Simulation summary

| compound | symmetry | method | remark | hole eff. mass (directional harmonic avg.) [m₀] |
|---|---|---|---|---|
| SiWO5 | No. 107 | PBEsol | doubtful | 1.346 |